r²SCAN predicts that LiF (lithium fluoride) [#225] has an electrons per atom (filled shells, F 2p) of 5.8 and a band centre from the valence band top (filled shells, F 2p) of -1.16 eV.

r²SCAN predicts that Mg2CuZn3 [R-3m] has an electrons per atom (filled shells, Cu 3d) of 9.8, a band centre from the Fermi level (filled shells, Cu 3d) of -3.53 eV, an electrons per atom (filled shells, Zn 3d) of 10 and a band centre from the Fermi level (filled shells, Zn 3d) of -7.88 eV.

r²SCAN predicts that BaPbF$_6$ (barium hexafluoroplumbate(IV)) [#166] has an electrons per atom (filled shells, Ba 5p) of 6.0, a band centre from the valence band top (filled shells, Ba 5p) of -8.42 eV, an electrons per atom (filled shells, Pb 6s) of 0.8, a band centre from the valence band top (filled shells, Pb 6s) of -5.82 eV, an electrons per atom (filled shells, Pb 6p) of 0.7 and a band centre from the valence band top (filled shells, Pb 6p) of -2.66 eV.

r²SCAN predicts that Gd2Co12P7 [P-6] has an electrons per atom (filled shells, Gd 5d) of 2.6, an electrons per atom (filled shells, Gd 4f) of 7.1, a band centre from the Fermi level (filled shells, Gd 4f) of -4.53 eV, an electrons per atom (filled shells, Co 3d) of 7.9, a band centre from the Fermi level (filled shells, Co 3d) of -2.34 eV and an electrons per atom (filled shells, P 3p) of 3.7.

r2SCAN+rVV10 gives SnGeSe$_2$ [#26] an electrons per atom (filled shells, Sn 5s) of 1.8, a band centre from the valence band top (filled shells, Sn 5s) of -5.71 eV, an electrons per atom (filled shells, Sn 5p) of 1.8, an electrons per atom (filled shells, Ge 4s) of 1.8, a band centre from the valence band top (filled shells, Ge 4s) of -6.98 eV and an electrons per atom (filled shells, Ge 4p) of 2.1.

r²SCAN predicts that BaPO$_3$F (barium monofluorophosphate) [#14] has an electrons per atom (filled shells, F 2p) of 5.6 and a band centre from the valence band top (filled shells, F 2p) of -5.34 eV.

r²SCAN gives MoFe$_4$Ru [#216] an electrons per atom (filled shells, Mo 4d) of 5.3, a band centre from the Fermi level (filled shells, Mo 4d) of -2.78 eV, an electrons per atom (filled shells, Fe 3d) of 6.7, a band centre from the Fermi level (filled shells, Fe 3d) of -2.67 eV, an electrons per atom (filled shells, Ru 4d) of 7.3 and a band centre from the Fermi level (filled shells, Ru 4d) of -2.54 eV.

r²SCAN gives Y3GaO [Pm-3m] an electrons per atom (filled shells, Y 4d) of 2.0, a band centre from the Fermi level (filled shells, Y 4d) of -2.38 eV, an electrons per atom (filled shells, Ga 4s) of 1.2, a band centre from the Fermi level (filled shells, Ga 4s) of -6.64 eV, an electrons per atom (filled shells, Ga 4p) of 2.5 and a band centre from the Fermi level (filled shells, Ga 4p) of -2.18 eV.